Computed values

Q: What does PBE0-D3(BJ) give for gaseous Ge(OEt)4?
A: The permanent dipole moment is 0.06 D, the HOMO level is -7.91 eV, the theoretical HOMO–LUMO gap is 7.76 eV, the vibrational zero-point energy is 744.1 kJ mol⁻¹, the S°(298 K) is 571 J/(mol K) and the harmonic ν̃ of the most intense IR band is 1130 cm^-1.

Q: What does ωB97X-D3(BJ) give for the exchange reaction TiF4(g) + SiH(CH3)3(g) → TiHF3(g) + SiF(CH3)3(g)?
A: The S(products) − S(reactants) at 298 K and 1 bar is 13.5 J/(mol K) and the zero-point vibrational energy contribution to the heat of reaction is -4.0 kJ mol⁻¹.

Q: What does optB88-vdW//rev-vdW-DF2 give for the reaction CH3C(CH3)OH* → CH3C(CH2)OH* + H* on Co(0001) (remark: not checked against measurements)?
A: The reaction energy with each species adsorbed separately is -0.43 eV.

Q: What does PBEsol give for Al at the coincidence interface of Ru(0001) with Ta-terminated WC-type TaN(0001) (one solute atom per 1.01 nm², matched at 16:13 surface cells, rotated by 13.9°, TaN strained by 2.2% and 2.2%) (remark: not checked against measurements; an idealized interface, with no sites tried inside the TaN)?
A: The lowest segregation energy, referenced to a substitutional site in bulk Ru (negative values favour segregation) is -0.31 eV.

Q: What does r²SCAN+rVV10 give for a surface Ru atom (bonded to H, O and 9 Ru; 1.1 Å below the adsorbate-free surface's top heavy atom; one of 3 alike) beside reacted SiH(NMe2)3 (split into C6H18N3Si (on O) and H (on Ru)) on Ru(0001) with one hcp-bound O atom per four top-layer Ru atoms (2×2 periodicity) (coverage 0.99 per nm²) (remark: other products may be lower)?
A: The d(Ru–H) is 1.89 angstrom, the d(Ru–O) is 2.01 angstrom, the Ru-Ru bond length (min) is 2.57 angstrom and the longest Ru-Ru bond distance is 2.83 angstrom.

Task: estimate the HSE06 (partly with r²SCAN force constants) + T-matrix and Boltzmann transport result for the Sn_Sb defect in B3 AlSb (charge -1, no free-carrier scattering, 1e20 defects/cm³, 300 K, relaxation-time approximation) (remark: the same calculation in r2SCAN missed its lab check on dopants that give free carriers; the defect's scattering is probably a little low; the change in the bonds probably reaches beyond the atoms calculated).
Answer: phonon frequency at 50% cumulative lattice thermal conductivity 1.8 THz and cutoff phonon mean free path for 50% accumulation of κ_lat 400 nm

Task: estimate the PBEsol result for wz-Al0.75Sc0.25N with Ge and compensating vacancies on 18.8% and 6.25% of the cation lattice sites, respectively (stress-free, one quasi-random Al24Sc12Ge9N48 cell, lowest unconstrained path found for polarization reversal in 48 formula units) (remark: not checked against measurements).
Answer: ferroelectric switching barrier 49.8 meV per formula unit

Q: What does harmonic transition-state theory on r²SCAN+rVV10//rev-vdW-DF2 give for the surface reaction COOH_ads → CO2_ads + H_ads on NiAl(110), Al/Ni termination (remark: the same calculation in rev-vdW-DF2 missed its lab check on barriers)?
A: The log10(k1/s⁻¹), forward step, T = 200 °C is 4.4, the log10(k1/s⁻¹), forward step, T = 300 °C is 5.8, the log10(k1/s⁻¹), forward step, T = 400 °C is 6.8 and the common logarithm of the rate constant of the back reaction in s⁻¹ per site, at 300 °C and unit coverages is 0.6.